## Pt5 Si1 Ta1 [P4/nmm]
r2SCAN results
volume: 15.5 Å³/atom

## ScOI [C2/m]
r2SCAN+D4 results
volume: 22.5 Å³/atom